Computed values

Crystal  System  Theory  Remark  Work function φ [eV]
TaWSe₄  2D sheet  GGA-PBE  -  5.3
HfSnSe2Te2  sheet, +1.5% biaxial strain in its plane  r²SCAN  doubtful  5.7
NiO  sheet  LDA  -  5.4
NbWTe₃S  2D sheet, on the lattice of NbWSe3S  GGA-PBE  -  4.7